DFT results

monocalcium gallate (CaGa2O4) in Fd-3m / r2SCAN / unit-cell parameter a: 8.688 Å